First-principles data

Calculations on dimorphite (As₄S₃) with r2SCAN yield an elastic constant C33 of 8.0 GPa, an elastic constant C44 of 4.5 GPa and an elastic constant C66 of 4.1 GPa.

Calculations on Ba₅Nb₄O₁₅ (P3̄m1, No. 164) with r2SCAN+D3 yield an energy of formation of -3.2 eV/atom.

Calculations on HgIn₂Te₄ (I4̄2m, No. 121) with RPBE yield a static permittivity of 17. In experiments on it, the static permittivity is 9.64 (defect stannite, single crystal, along c, 300 K, infrared reflectivity).

With r2SCAN, we obtain for Mg₄Nb₂O₉ (P3̄c1, No. 165) (structure relaxed with r2SCAN+D4) an electronic permittivity of 3.80.